Calculated properties

Task: estimate the HSE06 hybrid DFT result for an Os-for-Hf substitution in baddeleyite-type hafnium oxide (charge +1, spin 3/2, about C1 symmetry, nucleus: Hf with 7 O at 2.03 to 2.33 Å, 3.37 Å from the atom with the most spin) (remark: hardly checked against measurements for such a metal; the isotropic part lacks core polarization).
Answer: isotropic component of the ¹⁷⁷Hf hyperfine tensor 7.64 MHz and ¹⁷⁷Hf dipolar HFC A_dip (A∥ = A_iso + 2A_dip) 0.53 MHz